compound	symmetry	experimental value	functional	ΔEf [eV atom⁻¹]
strontianite (SrCO3)	Pnma	formation enthalpy -1220.1 kJ/mol (298 K)	DFT-PBE	-2.3
CdCs2Ge3S8	No. 19	-	PBE0	-0.8
Nb2NiO6	No. 60	-	r2SCANh	-2.6
chalcopyrite-type ZnGeP2	-	formation enthalpy -96.7 kJ/mol	revPBE+D3	-0.2